DFT results

- Mg16MnAl12 [Cm]: DFT-r2SCAN maximum sphere-projected spin moment 3.87 Bohr magnetons
- MnNi4Al3 [R-3m]: DFT-r2SCAN maximum sphere-projected spin moment 3.63 Bohr magnetons
- Mg2CoIn3 [P63/mmc]: DFT-r2SCAN maximum sphere-projected spin moment 1.28 Bohr magnetons, energy change from the most favourable altermagnetic order to the most favourable competing order -8.2 meV per magnetic atom
- FeAuAl2 [P4/mmm]: DFT-r2SCAN maximum sphere-projected spin moment 1.51 Bohr magnetons